1. hydroxylated monoclinic ZrO2(-111), with 4.5 bridging OH per nm², Zr atom (in C7H11NZr; bonded to N and 5 C, and to 3 O of the surface) of the adsorbed product of the step O-H* + O-Zr(C5H5)(NMe2)2* → (O)2Zr(C5H5)(NMe2)* + HNMe2 (earlier: ZrCp(NMe2)3 binds at O-H and loses NMe2 as HNMe2), coverage 0.75 per nm²: PBEsol ΔSCF on r²SCAN+rVV10 geometries (remark: its lab check passed, but had no case like this; its calibration, in a metal, may not carry over; the product may have lower forms; less sure for a transition metal in a compound) core-level Zr 3d5/2 binding energy (from the vacuum level of the adsorbate-free surface, calibrated to one measured line) 185.33 eV